* chalcopyrite CuGaS2, under uniaxial strain of -1% in the [110] direction: DFT-r2SCAN strain energy per atom 0.629 meV per atom, longitudinal stress in uniaxial tension (+) or compression (−) -1.086 GPa